Be27PoS26 (R3m), (11-20) slab by r2SCAN → surface energy per unit area 0.63 J/m2